| formula | symmetry | case | functional | remark | result |
|---|---|---|---|---|---|
| α-Ta2C(11-20) slab | - | 6.2 Å film | PBE | doubtful: it includes the strain energy of another functional's geometry | surface energy 3.66 J/m2 |
| antifluorite K2O | Fm-3m | neutral O vacancy, 48-atom cell, K-rich | r2SCAN | - | formation energy 1.39 eV |
| InAlSTe2 | - | I substituting for Te (6-fold site) in a sheet, 7.14% I | PBE | - | density of states within about 0.4 eV of the Fermi level 0.267 states/eV per atom |
| Hf2SSe3 | P3m1 | neutral S-on-Hf antisite defect (S_Hf) (next to 6 Se), 24-atom cell, from the pure elements | PET-OMat-S (machine-learned potential) | doubtful: it includes the strain energy of another functional's geometry | formation energy 5.55 eV |